Computed values

* SnAl3ZnN5 (space group I-4, #82): hybrid DFT (HSE06) calculated electronic band gap 2.4 eV
* SnPd3RhTe (space group Pmn21, #31): r2SCAN+rVV10 calculated electronic band gap 0.0 eV
* TaRe (space group Pm-3m): DFT (r2SCAN) incompressibility 299 GPa
* RaGe2O5 (space group Cmce): hybrid DFT (HSE06) magnetization M 0.0 μ_B/atom
* SnNa2GeP2 (space group Pm, #6): r2SCAN+rVV10 cell volume per atom 23 Å3/atom
* Al2Cd4Nb4Ti2C3 (space group P-3m1, #164): r2SCAN+rVV10 formation energy from the elements -0.5 eV atom⁻¹
* HfBaN2 (space group P4/nmm, #129): DFT (r2SCAN) ρ 7.96 g/cm³, signed distance to the hull of all other phases (positive above) -115 meV/atom, cohesive energy E_c 6.09 eV atom⁻¹
* Zr2MgCaN4 (space group R3m, #160): DFT (r2SCAN) incompressibility 170 GPa